According to transition-state theory on r2SCAN+rVV10, one NH3 molecule in BSG (Si30B8O72, B:Si = 4:15) (at one cell's bottleneck, in a ring of 7 Si and 7 O atoms, centred 1.85 Å from the nearest atom of the undisturbed glass, closest contact H to O 2.01 Å) (remark: not checked against measurements; the glass is a bond-switching model; may hold only below about 10^-2 Pa; a lower path may be missing; uncertain by an order of magnitude or more; a real film may be far more permeable) has a decimal logarithm of the permeability P (mol m⁻¹ s⁻¹ Pa⁻¹) of that simulation cell in the dilute-gas limit at 25 °C of -26.6. According to transition-state theory on r2SCAN+rVV10, one HF molecule in amorphous-phase As2Se3 (at one cell's bottleneck, centred 1.81 Å from the nearest atom of the undisturbed glass, closest contact H to Se 2.14 Å) (remark: not checked against measurements; a learned potential made the glass; may hold only below about 10^3 Pa; a lower path may be missing; uncertain by an order of magnitude or more; a real film may be far more permeable) has a decimal logarithm of the permeability P (mol m⁻¹ s⁻¹ Pa⁻¹) of that simulation cell in the dilute-gas limit at 25 °C of -19.2. According to transition-state theory on r2SCAN+rVV10, one H2O molecule in amorphous Y2Si2O7 (at one cell's bottleneck, centred 1.81 Å from the nearest atom of the undisturbed glass, closest contact H to O 1.35 Å) (remark: not checked against measurements; a learned potential made the glass; bonds of the glass change; may hold only below about 10^-6 Pa; for the intact gas, which may also react with the glass; the gas reacts beyond the saddle; a lower path may be missing; uncertain by an order of magnitude or more; a real film may be far more permeable) has a decimal logarithm of the permeability P (mol m⁻¹ s⁻¹ Pa⁻¹) of that simulation cell in the dilute-gas limit at 25 °C of -46.1. At the transition-state theory on PBE0-D3(BJ) on r2SCAN+rVV10 geometries level, one HCl molecule in amorphous GeS2 (remark: not checked against measurements; a learned potential made the glass; may hold only below about 10^4 Pa; for the intact gas, which may also react with the glass; may be too low, as a cell with no path isn't counted; uncertain by an order of magnitude or more; a real film may be far more permeable; in some cells the top is approximate, as no saddle converged) shows a log10 of the permeation coefficient in mol/(m·s·Pa) (low-pressure limit, 25 °C, median of 4 cells) of -19.3. At the transition-state theory on r2SCAN+rVV10 level, one H2 molecule in amorphous-phase ZnSnO3 (at one cell's bottleneck, centred 1.38 Å from the nearest atom of the undisturbed glass, closest contact H to Zn 1.87 Å) (remark: not checked against measurements; a learned potential made the glass; bonds of the glass change; for the intact gas, which may also react with the glass; the gas reacts beyond the saddle; the energy may include a settling of the glass; uncertain by an order of magnitude or more; a real film may be far more permeable) shows a decimal logarithm of the permeability P (mol m⁻¹ s⁻¹ Pa⁻¹) of that simulation cell in the dilute-gas limit at 25 °C of -42.6, a decimal logarithm of the permeability P (mol m⁻¹ s⁻¹ Pa⁻¹) of that simulation cell in the dilute-gas limit at 200 °C of -31.9 and a decimal logarithm of the permeability P (mol m⁻¹ s⁻¹ Pa⁻¹) of that simulation cell in the dilute-gas limit at 400 °C of -26.4. At the transition-state theory on r2SCAN+rVV10 level, one HF molecule in amorphous-phase GeO2 (remark: not checked against measurements; a learned potential made the glass; uncertain by an order of magnitude or more; a real film may be far more permeable; in some cells a lower path may be missing, or the gas reacts beyond the saddle, or one of the path's saddles is unconfirmed, so the barrier may be too low) shows a log10 of the permeation coefficient in mol/(m·s·Pa) (low-pressure limit, 200 °C, median of 5 cells) of -13.4 and a log10 of the permeation coefficient in mol/(m·s·Pa) (low-pressure limit, 400 °C, median of 5 cells) of -13.8. At the transition-state theory on r2SCAN+rVV10 level, one Ne atom in amorphous-phase InGaZnO4 (at one cell's bottleneck, in a ring of 2 Ga, 2 In, 1 Zn and 5 O atoms, centred 1.79 Å from the nearest atom of the undisturbed glass, closest contact Ne to O 2.31 Å) (remark: not checked against measurements; a learned potential made the glass; bonds of the glass change; uncertain by an order of magnitude or more; a real film may be far more permeable) shows a decimal logarithm of the permeability P (mol m⁻¹ s⁻¹ Pa⁻¹) of that simulation cell in the dilute-gas limit at 25 °C of -50.1, a decimal logarithm of the permeability P (mol m⁻¹ s⁻¹ Pa⁻¹) of that simulation cell in the dilute-gas limit at 200 °C of -36.8 and a decimal logarithm of the permeability P (mol m⁻¹ s⁻¹ Pa⁻¹) of that simulation cell in the dilute-gas limit at 400 °C of -30.1. According to transition-state theory on r2SCAN+rVV10, one Cl2 molecule in organosilicate glass (SiCOH) with CH3/Si = 1 (Si22C22O33H66 model) (at one cell's bottleneck, centred 2.22 Å from the nearest atom of the undisturbed glass, closest contact Cl to H 2.73 Å) (remark: not checked against measurements; the glass is a bond-switching model; for the intact gas, which may also react with the glass; what the saddle joins is unconfirmed; the barrier is only a lower bound for its path; a lower path may be missing; uncertain by an order of magnitude or more; a real film may be far more permeable) has a decimal logarithm of the permeability P (mol m⁻¹ s⁻¹ Pa⁻¹) of that simulation cell in the dilute-gas limit at 25 °C of -16.6, a decimal logarithm of the permeability P (mol m⁻¹ s⁻¹ Pa⁻¹) of that simulation cell in the dilute-gas limit at 200 °C of -15.9 and a decimal logarithm of the permeability P (mol m⁻¹ s⁻¹ Pa⁻¹) of that simulation cell in the dilute-gas limit at 400 °C of -15.5.